1. isolated Fe adatom on the 4H SiC(0001) surface in which each top Si atom carries a single H: HSE06+D3(BJ)//r2SCAN+rVV10 (remark: the same calculation in r2SCAN+rVV10 missed its lab check on metal adatoms) adsorption energy from the free atom (negative if bound) -0.972 eV
2. isolated Na adatom on single-layer MoS2: rev-vdW-DF2 (remark: the same calculation in r2SCAN+rVV10 missed its lab check on metal adatoms) adsorption energy from the free atom (negative if bound) -1.140 eV
3. single tantalum atom on the (211) face of tungsten: r2SCAN+rVV10 (remark: this method missed its lab check on metal adatoms; the program warned about an electronic state; the slab's magnetism may be an artefact) adsorption energy from the free atom (negative if bound) -8.058 eV
4. isolated Ir adatom on Au(111) under 3% biaxial compressive strain: RPBE (remark: the same calculation in r2SCAN+rVV10 missed its lab check on metal adatoms; functionals disagree on its spin) adsorption energy from the free atom (negative if bound) -3.063 eV
5. adsorbed Al monomer on Rh(111) stretched biaxially by 3%: GGA-PBEsol (remark: the same calculation in r2SCAN+rVV10 missed its lab check on metal adatoms) adsorption energy from the free atom (negative if bound) -4.966 eV
6. single Sn adatom on the diamond(111)–H surface at full termination, one H per top C site: HSE06+D3(BJ)//r2SCAN+rVV10 (remark: the same calculation in r2SCAN+rVV10 missed its lab check on metal adatoms) adsorption energy from the free atom (negative if bound) -0.551 eV
7. a single Pd adatom on monolayer 1T-PtS2: HSE06+D3(BJ)//r2SCAN+rVV10 (remark: the same calculation in r2SCAN+rVV10 missed its lab check on metal adatoms) adsorption energy from the free atom (negative if bound) -2.223 eV
8. single B adatom on clean RuAl(110): RPBE (remark: not checked against measurements) adsorption energy from the free atom (negative if bound) -6.003 eV